DFT results

| formula | theory | remark | log10 k_fwd (s⁻¹ per site, unit coverages) at 200 °C | log10 k_fwd (s⁻¹ per site, unit coverages) at 300 °C | log10 k_fwd (s⁻¹ per site, unit coverages) at 400 °C | log10 of the reverse reaction rate per site in s⁻¹ at unit coverages and 300 °C |
|---|---|---|---|---|---|---|
| reaction Ti(N(CH3)2)2* + H* → Ti(N(CH3)2)* + HN(CH3)2* on Si-terminated C49-TiSi2(021) (axes a < c < b) | harmonic transition-state theory on r2SCAN+rVV10//rev-vdW-DF2 | the same calculation in rev-vdW-DF2 missed its lab check on barriers; the saddle is only one stage's, and another may be higher; DFT didn't follow the whole path | -2.3 | 0.6 | 2.7 | 3.1 |